{"compound": "Al₂Ga₃BAs₆", "space_group": "P3m1", "method": "GFN1-xTB (tight binding)", "bulk modulus B0 [GPa]": 71}
{"compound": "In₃MgBa", "space_group": "I-4m2", "method": "DFT-r2SCAN", "V/N [Å³ per atom]": 29.5}